Computed values

[rev-vdW-DF2//r²SCAN+rVV10] bare Cu(111), reaction Hf(NEtMe)4 → Hf(NEtMe)3* + NEtMe* (Hf(NEtMe)4 = tetrakis(ethylmethylamido)hafnium) at a full inhibitor layer of 3-hexyne (bound by hexyne → C6H9* + ½ H2; 2.7 per nm²), 1.48 nm² cell (remark: not checked against measurements): ΔEr for forming the adsorbed products from the non-interacting reactants = 1.25 eV
[r2SCAN] amorphous InGaZnO4, O atom (bonded to 3 In and 1 Zn at 2.07 to 2.17 Å), defect-free, quenched sample 7 (remark: such values missed their lab check; a learned potential made the glass): NQCC C_Q for ¹⁷O = -1.94 MHz, asymmetry ηQ of the quadrupole coupling tensor = 0.68
[r²SCAN with HSE06 band edges] α-Si3N4 [P31c], Rh on Si's site, on the 6c site with 4 N neighbours at a mean 1.74 Å, in the growth that favours it most, with chemical potentials relative to the elements of -0.37 eV for Rh and -1.6 eV for Si (remark: not checked against measurements): formation energy (charge +1, Fermi level at VBM) = 3.84 eV, formation energy (charge 0, Fermi level at VBM) = 5.66 eV, formation energy (charge -1, Fermi level at VBM) = 8.55 eV, formation energy (charge -2, Fermi level at VBM) = 12.67 eV, defect formation enthalpy with the Fermi energy at midgap = 5.48 eV
[harmonic transition-state theory on optB88-vdW//rev-vdW-DF2] elementary step CH3CCHC(CH2)O* → CH3CCHCCH2* + O* at the Co/Si-terminated (100) surface of CoSi (remark: the same calculation in rev-vdW-DF2 missed its lab check on barriers): log₁₀ of the forward rate constant kf (s⁻¹) at 200 °C = 3.2, log₁₀ of the forward rate constant kf (s⁻¹) at 300 °C = 4.9, log₁₀ of the forward rate constant kf (s⁻¹) at 400 °C = 6.0, log10 kb (s⁻¹ per site, unit coverages) at 300 °C = 1.1